kagome iron monostannide (P6/mmm, hexagonal) by r2SCAN → formation energy from the elements 0.1 eV per atom
barium lead bismuth oxide Ba4PbBi3O12 (R-3, rhombohedral) by r2SCAN → D_calc 7.98 g/cm3, formation energy with respect to competing phases 6 meV per atom, cohesion energy 4.57 eV per atom, D(EF) 0.10 per eV per atom
potassium graphitide (KC8) (Fddd, orthorhombic) by r2SCAN → shear modulus 78 GPa, Young's modulus (Y) 190 GPa
Nb5C4N (C2/m) by r2SCAN → net spin moment 0.0 μB per atom